Simulation summary

FeRh5Zn4 (P4/mmm) was studied in DFT-r2SCAN, where its shortest Fe–Rh distance equals 2.57 Å and its shortest Rh–Zn distance equals 2.57 Å.

Within r2SCAN+rVV10, CuPd2F11 (Ibam) is found to have a shortest Pd–F distance of 1.84 Å and a shortest Cu–F distance of 1.85 Å.

FrBi4F13 (I-4) was studied in DFT-r2SCAN, where its shortest Bi–F distance equals 2.15 Å and its shortest Fr–F distance equals 2.90 Å.

Within r2SCAN+rVV10, CsNbS3 (P21/m) is found to have a shortest Nb–S distance of 2.20 Å and a shortest Cs–S distance of 3.52 Å.

Within r2SCAN+rVV10, C5H6AgNO3 (P21) is found to have a shortest N–H distance of 1.02 Å, a shortest C–H distance of 1.09 Å, a shortest C–O distance of 1.24 Å and a shortest Ag–O distance of 2.18 Å.

Within DFT-r2SCAN, Y6Al2Bi (Immm) is found to have a closest Al–Al contact distance of 2.61 Å, a shortest Y–Al distance of 2.98 Å and a shortest Y–Bi distance of 3.28 Å.

C7H7N3O2 (Pc) was studied in r2SCAN+rVV10, where its shortest H–N distance equals 1.01 Å, its shortest C–H distance equals 1.08 Å, its shortest O–N distance equals 1.24 Å, its shortest C–N distance equals 1.30 Å and its closest C–C contact distance equals 1.37 Å.

Within DFT-r2SCAN, Ti8Al3 (C2/m) is found to have a closest Ti–Ti contact distance of 2.78 Å and a shortest Ti–Al distance of 2.81 Å.

YAuGa3 (I4mm) was studied in DFT-r2SCAN, where its shortest Au–Ga distance equals 2.46 Å and its shortest Y–Ga distance equals 3.12 Å.

Within r2SCAN+rVV10, K6HgBr8 (R-3) is found to have a shortest Hg–Br distance of 2.85 Å and a shortest K–Br distance of 3.26 Å.

Cu3TcCl8 (C2) was studied in DFT-r2SCAN, where its shortest Cu–Cl distance equals 2.26 Å and its shortest Tc–Cl distance equals 2.29 Å.

Within DFT-r2SCAN, Ti5Zn4Al (P4/mmm) is found to have a shortest Ti–Zn distance of 2.78 Å and a closest Al–Al contact distance of 2.81 Å.